## La6GaSb2 [P-62m], (10-10) surface, 22.1 Å film
r2SCAN results
mean NN distance: 3.203 angstrom
film thickness measured between the outermost atomic centers: 20.57 angstrom
min. internuclear distance: 3.056 angstrom

## FeAuZn(001) [P4/nmm], 9.5 Å thick
r2SCAN results
mean NN distance: 2.556 angstrom
film thickness measured between the outermost atomic centers: 7.110 angstrom
min. internuclear distance: 2.427 angstrom

## Ba2Pt4InSn(10-10) [P-3m1], 4.0 Å thick
r2SCAN results
mean NN distance: 2.745 angstrom
film thickness measured between the outermost atomic centers: 4.474 angstrom
min. internuclear distance: 2.723 angstrom

## Ag3Al4 [R-3m], (11-20) surface, 7.4 Å film
r2SCAN results
mean NN distance: 2.668 angstrom
film thickness measured between the outermost atomic centers: 5.878 angstrom
min. internuclear distance: 2.641 angstrom

## ScGeSe [P4/nmm], (100) surface, 7.3 Å film
r2SCAN results
mean NN distance: 2.533 angstrom
film thickness measured between the outermost atomic centers: 6.659 angstrom
min. internuclear distance: 2.377 angstrom

## WB2(11-20) [R-3m], 9.0 Å thick
r2SCAN results
mean NN distance: 1.901 angstrom
film thickness measured between the outermost atomic centers: 7.694 angstrom
min. internuclear distance: 1.661 angstrom

## Pd2Au2Al(001) [I4/mmm], 9.0 Å thick
r2SCAN results
mean NN distance: 2.679 angstrom
film thickness measured between the outermost atomic centers: 6.945 angstrom
min. internuclear distance: 2.558 angstrom

## MnAl [Pm-3m], (110) surface, 14.4 Å film
r2SCAN results
mean NN distance: 2.611 angstrom
film thickness measured between the outermost atomic centers: 13.30 angstrom
min. internuclear distance: 2.578 angstrom

## Zr3NbPd2, (110) film, about 10 Å thick ({110} on the underlying cubic axes), with Ni for the outermost Pd
PBEsol results
mean NN distance: 2.656 angstrom
vertical distance between the top and bottom atoms: 7.243 angstrom
dNN between a substituted site and the rest of the film: 2.520 angstrom

## Ta3W4(001) [I4/mmm], 11.3 Å thick
r2SCAN results
mean NN distance: 2.740 angstrom
film thickness measured between the outermost atomic centers: 9.415 angstrom
min. internuclear distance: 2.715 angstrom

## ordered Cs0.5K0.5NaTe(11-20) [P-3m1], 10.7 Å thick
HSE06 results
mean NN distance: 3.257 angstrom
film thickness measured between the outermost atomic centers: 8.150 angstrom
min. internuclear distance: 3.009 angstrom

## monoclinic RhBi2(001), 9.3 Å thick
r2SCAN results
mean NN distance: 2.662 angstrom
film thickness measured between the outermost atomic centers: 7.462 angstrom
min. internuclear distance: 2.605 angstrom

## Hf3N(10-10) [R-3c], 8.0 Å thick
r2SCAN results
mean NN distance: 2.145 angstrom
film thickness measured between the outermost atomic centers: 6.399 angstrom
min. internuclear distance: 2.021 angstrom

## Hf2Zr2CN(100) [Cmmm], 3.8 Å thick
r2SCAN results
mean NN distance: 2.224 angstrom
film thickness measured between the outermost atomic centers: 2.880 angstrom
min. internuclear distance: 2.202 angstrom

## YbAuIn2(001) [Cmcm], 15.0 Å thick
PBEsol results
mean NN distance: 2.888 angstrom
film thickness measured between the outermost atomic centers: 14.33 angstrom
min. internuclear distance: 2.778 angstrom

## VTa2NbC4(11-20) [R-3m], 7.7 Å thick
r2SCAN results
mean NN distance: 2.093 angstrom
film thickness measured between the outermost atomic centers: 6.333 angstrom
min. internuclear distance: 1.934 angstrom

## HfTa6Mo2 [C2/m], (001) surface, 9.4 Å film
r2SCAN results
mean NN distance: 2.705 angstrom
film thickness measured between the outermost atomic centers: 7.857 angstrom
min. internuclear distance: 2.569 angstrom

## Sn3SeTe2(11-20) [P-3m1], 4.4 Å thick
r2SCAN results
mean NN distance: 2.850 angstrom
film thickness measured between the outermost atomic centers: 2.164 angstrom
min. internuclear distance: 2.751 angstrom

## Ag2HgSI2(100) [Cmc21], 13.6 Å thick
HSE06 results
mean NN distance: 2.582 angstrom
film thickness measured between the outermost atomic centers: 11.66 angstrom
min. internuclear distance: 2.389 angstrom

## La3Pd6Zn2Al, (10-10) film, about 10 Å thick (on the ordered crystal's own axes), with Y for the outermost La
PBEsol results
remark: doubtful: the cells may differ in a second way, such as a distortion that only some of them made, so their differences needn't come from the stated change
mean NN distance: 2.613 angstrom
vertical distance between the top and bottom atoms: 8.543 angstrom
dNN between a substituted site and the rest of the film: 2.915 angstrom

## Sc2ZrIn(100) [I4/mmm], 8.8 Å thick
r2SCAN results
mean NN distance: 3.048 angstrom
film thickness measured between the outermost atomic centers: 6.575 angstrom
min. internuclear distance: 3.007 angstrom

## Pd3Ni [I4/mmm], (100) surface, 3.8 Å film
PBEsol results
mean NN distance: 2.528 angstrom
film thickness measured between the outermost atomic centers: 2.245 angstrom
min. internuclear distance: 2.508 angstrom

## Sr2CoCuP2(11-20) [P-6m2], 3.9 Å thick
r2SCAN results
mean NN distance: 2.434 angstrom
film thickness measured between the outermost atomic centers: 2.098 angstrom
min. internuclear distance: 2.145 angstrom

## CaNi2In2(010) [C2/m], 11.9 Å thick
r2SCAN results
mean NN distance: 2.558 angstrom
film thickness measured between the outermost atomic centers: 10.16 angstrom
min. internuclear distance: 2.324 angstrom

## CaMgAuIn(010) [Cmc21], 10.4 Å thick
r2SCAN results
mean NN distance: 2.830 angstrom
film thickness measured between the outermost atomic centers: 8.975 angstrom
min. internuclear distance: 2.700 angstrom

## Pd2AgCu3 [P4/mmm], (101) surface, 8.5 Å film
r2SCAN results
mean NN distance: 2.550 angstrom
film thickness measured between the outermost atomic centers: 7.332 angstrom
min. internuclear distance: 2.487 angstrom

## Mg3Bi2 [R-3c], (0001) surface, 17.2 Å film
r2SCAN results
mean NN distance: 2.881 angstrom
film thickness measured between the outermost atomic centers: 17.43 angstrom
min. internuclear distance: 2.784 angstrom

## HfTi2MoN4 [P-3m1], (11-20) surface, 4.4 Å film
r2SCAN results
mean NN distance: 2.066 angstrom
film thickness measured between the outermost atomic centers: 3.196 angstrom
min. internuclear distance: 2.029 angstrom

## LaRhGe2(001) [Cmcm], 6.5 Å thick
r2SCAN results
mean NN distance: 2.652 angstrom
film thickness measured between the outermost atomic centers: 4.467 angstrom
min. internuclear distance: 2.422 angstrom

## Ag2AuIn(11-20) [P3m1], 4.5 Å thick
r2SCAN results
mean NN distance: 2.761 angstrom
film thickness measured between the outermost atomic centers: 3.999 angstrom
min. internuclear distance: 2.725 angstrom

## AuCu4 [Immm], (010) surface, 7.1 Å film
r2SCAN results
mean NN distance: 2.488 angstrom
film thickness measured between the outermost atomic centers: 5.304 angstrom
min. internuclear distance: 2.429 angstrom

## MgCoO3(0001) [R-3], 4.5 Å thick
r2SCAN results
mean NN distance: 1.862 angstrom
film thickness measured between the outermost atomic centers: 3.020 angstrom
min. internuclear distance: 1.852 angstrom